| Compound | Space group | Case | Method | Remark | Result |
|---|---|---|---|---|---|
| amorphous In-Ga-Zn oxide (In:Ga:Zn = 3:1:1) | - | 11 O atoms (those within 4 Å of the defect) at an O vacancy (charge +2; the missing O was bonded to 2 In and 1 Ga; nearest metals Ga at 1.7 Å, In at 2.1 Å, In at 2.3 Å, In at 3.2 Å and Ga at 3.3 Å) | DFT (r2SCAN) | not checked against measurements; a learned potential made the glass; without the cell's charged background, about 0.2 eV higher per unit of positive charge | average initial-state O 1s BE shift vs. the same atoms in the defect-free cell 0.24 eV |
| amorphous In-Zn oxide (In:Zn = 1:2) | - | O atom (bonded to 2 In and 2 Zn; 3.08 Å from the defect) at an O vacancy with one H 2.9 Å away (charge -1; as H on metal; the missing O was bonded to 4 Zn; the metals nearest to the vacant site are Zn at 1.5 Å, Zn at 1.6 Å, Zn at 1.8 Å, Zn at 2.3 Å and Zn at 3.2 Å) | LAK on r2SCAN geometries | such values missed their lab check; a learned potential made the glass; it may ionize in a larger cell; metals trap two of the electrons, and in HSE06 such forms are almost never as stable as charge +1; the sign means little, as η is near 1 | nuclear quadrupole coupling constant C_Q of ¹⁷O 2.00 MHz |
| HfZrO4 | P2_1, no. 4 | Au substitutional on Hf (AuHf), chemically ordered alloy | DFT (r2SCAN) | - | Bader charge of the Au atom in charge state +1 1.68 e; Bader charge of the Au atom in charge state 0 1.43 e; Bader charge of the Au atom in charge state -1 1.23 e; Bader charge of the Au atom in charge state -2 0.94 e; Bader charge of the Au atom in charge state -3 0.43 e |
| gas–solid reaction MoF5(g) + 5/3 NH3(g) → MoN(s) + 1/3 N2(g) + 5 HF(g), written per MoF5 molecule | - | - | r2SCAN+rVV10//rev-vdW-DF2 | this method missed its lab check, putting depositions too far uphill | electronic energy change of the reaction, ΔE 1.33 eV; reaction free energy at 200 °C with each gas at 1 bar -0.29 eV; reaction free energy at 300 °C with each gas at 1 bar -0.59 eV; reaction free energy at 400 °C with each gas at 1 bar -0.89 eV |
| Sb_5/ML-MoTe2 (ML = monolayer) | - | before reaction with the surface | rev-vdW-DF2 | the same calculation in r2SCAN+rVV10 missed its lab check | heaped or upright form energy, taken relative to the flat-lying form -0.76 eV |
| amorphous ZrO2 on an amorphous Al2O3 substrate | - | Al atom (bonded to 4 O at 1.77 to 1.87 Å and 1 Al at 2.80 Å; 1.9 Å from the defect's centre; 3.8 Å into the amorphous Al2O3 from the interface) at an O vacancy (charge 0; 4.2 Å into the amorphous Al2O3 from the interface) in a stack | r2SCAN ΔSCF on HSE06 geometries | atoms' shifts narrowly missed their lab check; one small model of the interface; the frozen core made Al's shifts 12% off in test molecules | XPS binding-energy shift of Al 2p from the same atom's defect-free value -0.21 eV |
| amorphous SiO2 surface with OH at an areal density of 4.1 nm⁻² | - | O atom (in CH5OSi; bonded to H and Si; accepting an H bond from O) of the adsorbed product of the step O-SiHMe(OEt)* + H2O → O-SiHMe(OH)* + EtOH (earlier: SiHMe(OEt)2 binds at O-H and loses OEt as EtOH), adsorbed at an areal density of 0.69/nm² | r2SCAN ΔSCF on r2SCAN+rVV10 geometries | its lab check passed, but had no case like this; one small patch, and a learned potential made the glass; the surface is metastable, as it has a lower form; the product may have lower forms | BE(O 1s) relative to E_vac of the surface prior to adsorption (single-line experimental calibration) 538.74 eV; O 1s relative binding energy (substrate line set to zero) 0.53 eV; O 1s CLS in the initial-state approximation, relative to the substrate peak 0.14 eV; final-state relaxation term in BE(O 1s) − BE(substrate O 1s) 0.39 eV |
| Ge–Si bond oxidation reaction between GeH(SiH3)(OH)-SiH3 (cluster representation of SiGe) and the aqueous H2O2/HF system | - | extra explicit H2O: 3, etchant: 1 M and preassociated, oxidation: multistep | PBE0-D3(BJ)/SMD//B3LYP-D4 | this method missed its lab check; the change with temperature is unreliable; ωB97M-V's barriers for Ge and SiGe are far above those from measured etch rates | log₁₀(k_TST/s⁻¹) per bond (80 °C, [preassociated etchant] = 1 M) 0.1 |
| ScAl7N8 | Cm, no. 8 | Li substitutional on Al (LiAl), ordered compound, not a random alloy, Wyckoff site 2a, 4 × N at d_avg = 1.91 Å | DD-RSH-CAM | this charge state isn't settled | shortest Li–N bond length, q = +4 1.94 Å; lithium displacement from the lattice site in the +4 charge state 0.60 Å; shortest Li–N bond length, q = +3 1.87 Å; lithium displacement from the lattice site in the +3 charge state 0.82 Å; shortest Li–N bond length, q = +2 1.90 Å; lithium displacement from the lattice site in the +2 charge state 0.69 Å |
| GaMe3 adsorbed on fluorinated bixbyite Y2O3(111), with 9.3 F per nm² | - | associative (non-dissociative) adsorption at 0.52 nm⁻² | r2SCAN+rVV10 | not checked against measurements; one of several forms of this termination | ΔE_ads (negative means binding) -1.50 eV |
| AlCl3(ads) → AlCl2(ads) + Cl(ads) over Cp-precovered (3.7 per nm²) Al/Ni-terminated NiAl(110) | - | A = 1.64 nm² | harmonic transition-state theory on RPBE//rev-vdW-DF2 | an adsorbed state may be short-lived; the saddle has no imaginary mode on a rigid slab; may be too fast, as any rise to the separated fragments isn't counted | base-10 logarithm of the forward reaction rate constant in s⁻¹ at 200 °C -9.7; base-10 logarithm of the forward reaction rate constant in s⁻¹ at 300 °C -6.0; base-10 logarithm of the forward reaction rate constant in s⁻¹ at 400 °C -3.3 |
| bixbyite In2O3 | Ia-3 | Ga on In's site next to N on O's site, in its lowest form at each charge | DD-r2SCAN | not checked against measurements | algebraically smallest eigenvalue of P_ij, the elastic dipole tensor, in the -1 charge state with E_F at the valence-band edge (positive if the crystal expands) -6.7 eV; intermediate principal double-force moment of the defect (elastic dipole, positive = expansive), charge -1, Fermi level at the top of the valence band -5.9 eV; maximum eigenvalue of the elastic dipole tensor P_ij for q = -1 and E_F = E_VBM (positive = expansive) -4.4 eV |
| Zn-substituted m-phase ZrO2 (P21/c) with a Zn cation fraction of 3.12% and a compensating O-vacancy fraction of 1.56% | - | coherent with the (001) plane of the polar phase at +2% biaxial strain, in its own most stable orientation, one SQS supercell (Zr31ZnO63) | HSE06 on r2SCAN+rVV10 geometries | not checked against measurements | ΔE vs. polar Pca21 film -96.7 meV per formula unit |
| amorphous indium-gallium oxide (1:1 In:Ga) | - | O atom (bonded to 2 In and 1 Ga; 2.83 Å from the defect) at an O vacancy holding two H (charge 0; as two H on metals; the missing O was bonded to 2 In and 2 Ga; nearest metals Ga at 2.2 Å, Ga at 2.2 Å, In at 2.3 Å, In at 2.8 Å and In at 3.4 Å) | LAK on r2SCAN geometries | such values missed their lab check; a learned potential made the glass | nuclear quadrupole coupling constant C_Q of ¹⁷O 5.16 MHz |
| Si–N bond-breaking reaction between H2F3⁻ and a cluster mimicking silicon nitride (Si(NHSiH3)(NH2)2-NH2) under aqueous conditions | - | extra explicit waters: 3, etchant: 1 M, mechanism: associative | LC-ωPBE-D3(BJ)/SMD//B3LYP-D4 | this method missed its lab check; the change with temperature is unreliable; ωB97M-V's Si-N barriers are far below those from measured etch rates | log10(k_Eyring/s⁻¹) per bond at 80 °C with 1 mol/L etchant 8.9 |
| monoclinic HfO2(-111), initially bare, with O replaced by S at 3.1 per nm² | - | recoil ejection of S from the surface, one trajectory with 7.964 eV imparted along the outward normal to the topmost atom, S, held to the surface by 2 S-Hf bonds, 1.31 nm² surface cell at 0 K | r2SCAN molecular dynamics | - | out-of-plane kinetic energy of the sulfur atom at 7.99 fs 6.69 eV; out-of-plane kinetic energy of the sulfur atom at 17.16 fs 4.56 eV; out-of-plane kinetic energy of the sulfur atom at 26.46 fs 3.00 eV; out-of-plane kinetic energy of the sulfur atom at 40.28 fs 1.94 eV; out-of-plane kinetic energy of the sulfur atom at 56.77 fs 1.39 eV; out-of-plane kinetic energy of the sulfur atom at 74.75 fs 1.04 eV |